Q: What does r2SCAN+rVV10 give for a (0001)-oriented Ra2As surface (P-3m1)?
A: The specific surface energy is 0.23 J/m².